DFT results

When the band of the Ge-O stretch of O bonded to Ge and Hf (mixed with the Hf-O stretch of O bonded to Ge and Hf; one mode per cell) at the reacting site after the step Ge-O-H* + HfCl4 → Ge-O-HfCl3* + HCl (earlier: GeCl4 binds at O-H and loses Cl as HCl, then H2O replaces the grafted group's Cl with OH, releasing HCl (three times)) on hydroxylated (101) face of α-cristobalite SiO2 with 4.9 OH nm⁻² present as single silanols (cell area 1.6 nm²) is calculated with r2SCAN+rVV10 (remark: such values missed their lab check in r2SCAN+rVV10; the product may have lower forms), the harmonic frequency ω is 854 1/cm and the harmonic band position after H → D exchange is 851 1/cm.